Computed values

When interstitial oxygen in alpha-PbO2-type magnesium fluoride is calculated with the study of a defect (r2SCAN, against HSE06's band edges), the ΔHf of the defect at EF = E_VBM + Eg/2 in its most favorable growth limit is 4.56 eV and the interstitial formation energy at mid-gap (elemental reference) is 3.46 eV.
When interstitial sodium in ZnCu2GeTe3S [Cm] is calculated with the study of a defect (r2SCAN+rVV10, against HSE06's band edges), the ΔHf of the defect at EF = E_VBM + Eg/2 in its most favorable growth limit is 1.29 eV and the interstitial formation energy at mid-gap (elemental reference) is -0.46 eV.
When interstitial magnesium in MoSr3O6 [R-3] is calculated with the study of a defect (r2SCAN, against HSE06's band edges, with one trapped carrier's self-interaction removed), the ΔHf of the defect at EF = E_VBM + Eg/2 in its most favorable growth limit is -0.37 eV and the interstitial formation energy at mid-gap (elemental reference) is -3.41 eV.
When interstitial lithium in ordered MgTe0.5Se0.5 [R3m] is calculated with the study of a defect (r2SCAN+rVV10, against HSE06's band edges), the ΔHf of the defect at EF = E_VBM + Eg/2 in its most favorable growth limit is -0.30 eV and the interstitial formation energy at mid-gap (elemental reference) is -1.04 eV.
We ran the study of a defect (r2SCAN, against HSE06's band edges) on interstitial silver in SnCdCu2Se2S2 [C2] and found that its ΔHf of the defect at EF = E_VBM + Eg/2 in its most favorable growth limit is 1.12 eV and its interstitial formation energy at mid-gap (elemental reference) is 1.12 eV.
When interstitial phosphorus in Bi2Sr2Se5 [P-3m1] is calculated with the study of a defect (r2SCAN+rVV10, against HSE06's band edges), the ΔHf of the defect at EF = E_VBM + Eg/2 in its most favorable growth limit is 1.73 eV and the interstitial formation energy at mid-gap (elemental reference) is 1.73 eV.
We ran the study of a defect (r2SCAN, against HSE06's band edges) on interstitial chlorine in anatase (titanium dioxide) and found that its ΔHf of the defect at EF = E_VBM + Eg/2 in its most favorable growth limit is 4.82 eV and its interstitial formation energy at mid-gap (elemental reference) is 3.62 eV.
When osmium at the copper position in stannite copper zinc germanium sulfide [I-42m] is calculated with the study of a defect (r2SCAN, against HSE06's band edges), the ΔHf of the defect at EF = E_VBM + Eg/2 in its most favorable growth limit is 3.41 eV.
When interstitial carbon in ordered Sb2Se1.5S1.5 [Pmc21] is calculated with the study of a defect (r2SCAN+rVV10, against HSE06's band edges), the ΔHf of the defect at EF = E_VBM + Eg/2 in its most favorable growth limit is 2.58 eV and the interstitial formation energy at mid-gap (elemental reference) is 2.58 eV.
When Na on Zn's site in wurtzite ZnO [P63mc] is calculated with the study of a defect (r2SCAN, against HSE06's band edges, with one trapped carrier's self-interaction removed), the ΔHf of the defect at EF = E_VBM + Eg/2 in its most favorable growth limit is 1.03 eV.
When interstitial silver in Cu2Ba2S3 [C2/m] is calculated with the study of a defect (r2SCAN+rVV10, against HSE06's band edges), the ΔHf of the defect at EF = E_VBM + Eg/2 in its most favorable growth limit is 0.95 eV and the interstitial formation energy at mid-gap (elemental reference) is 0.95 eV.
When interstitial cadmium in ordered Mg0.5Hg0.5Te [R3m] is calculated with the study of a defect (r2SCAN+rVV10, against HSE06's band edges), the ΔHf of the defect at EF = E_VBM + Eg/2 in its most favorable growth limit is 0.86 eV and the interstitial formation energy at mid-gap (elemental reference) is 0.14 eV.
We ran the study of a defect (r2SCAN+rVV10, against HSE06's band edges) on interstitial aluminum in TiGeTe6 [C2/m] and found that its ΔHf of the defect at EF = E_VBM + Eg/2 in its most favorable growth limit is 1.53 eV and its interstitial formation energy at mid-gap (elemental reference) is 0.26 eV.
When interstitial fluorine in sulphotsumoite (Bi3Te2S) is calculated with the study of a defect (r2SCAN+rVV10, against HSE06's band edges), the ΔHf of the defect at EF = E_VBM + Eg/2 in its most favorable growth limit is 0.10 eV and the interstitial formation energy at mid-gap (elemental reference) is -3.46 eV.
When interstitial sodium in Ag2ClO4SCN [C2/c] is calculated with the study of a defect (r2SCAN, against HSE06's band edges), the ΔHf of the defect at EF = E_VBM + Eg/2 in its most favorable growth limit is 2.38 eV and the interstitial formation energy at mid-gap (elemental reference) is -1.51 eV.
We ran the study of a defect (r2SCAN, against HSE06's band edges) on Mg on Bi's site in Bi2O2Te [I4/mmm] and found that its ΔHf of the defect at EF = E_VBM + Eg/2 in its most favorable growth limit is 1.03 eV.
We ran the study of a defect (r2SCAN, against HSE06's band edges) on cobalt at the silver position in Cu3Ag3P2S8 [P1] and found that its ΔHf of the defect at EF = E_VBM + Eg/2 in its most favorable growth limit is 0.90 eV.
We ran the study of a defect (r2SCAN, against HSE06's band edges) on vanadium at the ruthenium position in ordered RuSe0.5S1.5 [P21] and found that its ΔHf of the defect at EF = E_VBM + Eg/2 in its most favorable growth limit is 0.66 eV and its defect formation energy E_f (most stable site, EF at mid-gap, growth conditions favoring the defect) is 0.66 eV.
When As on S's site in rock-salt MgS [Fm-3m] is calculated with the study of a defect (r2SCAN, against HSE06's band edges), the ΔHf of the defect at EF = E_VBM + Eg/2 in its most favorable growth limit is 1.17 eV.
When interstitial oxygen in ordered Ga0.75Al0.25P [I-42m] is calculated with the study of a defect (r2SCAN, against HSE06's band edges), the ΔHf of the defect at EF = E_VBM + Eg/2 in its most favorable growth limit is 2.53 eV and the interstitial formation energy at mid-gap (elemental reference) is -1.99 eV.
We ran the study of a defect (r2SCAN, against HSE06's band edges) on palladium at the bismuth position in V2Bi4O11 [P21/c] and found that its ΔHf of the defect at EF = E_VBM + Eg/2 in its most favorable growth limit is 1.66 eV.
When interstitial Cu in cubic SrTiO3 [Pm-3m] is calculated with the study of a defect (r2SCAN, against HSE06's band edges), the ΔHf of the defect at EF = E_VBM + Eg/2 in its most favorable growth limit is 2.52 eV and the interstitial formation energy at mid-gap (elemental reference) is 2.52 eV.
When the cadmium vacancy in ordered Cd0.8Zn0.2Te [R3m] is calculated with the study of a defect (r2SCAN+rVV10, against HSE06's band edges, with one trapped carrier's self-interaction removed), the ΔHf of the defect at EF = E_VBM + Eg/2 in its most favorable growth limit is 0.90 eV.
When interstitial gold in Zr2ON2 [C2/m] is calculated with the study of a defect (r2SCAN, against HSE06's band edges), the ΔHf of the defect at EF = E_VBM + Eg/2 in its most favorable growth limit is 4.33 eV and the interstitial formation energy at mid-gap (elemental reference) is 4.33 eV.